First-principles data

Ga3 O6 Sc1 (space group R$\bar{3}$, #148) by r²SCAN → bulk modulus 221 GPa
Ba5 O14 Ta4 (space group Amm2, #38) by r²SCAN → volume 15.5 Å³ per atom